Formula, System, Functional, Remark, Harmonic normal-mode frequency [cm^-1]
(110)-oriented silicon with hydrogen surface termination outside the reaction site, "band of the torsion of SiH bonded to Ge (mixed with the bend of H bonded to two Si; one mode per cell) at the reacting site after the step SiH3* → SiH* + H2(g) (at two bonded surface atoms (Ge-SiH3 and Ge-H)), computational cell 1.3 nm² in area", PBEsol, the product may have lower forms, 489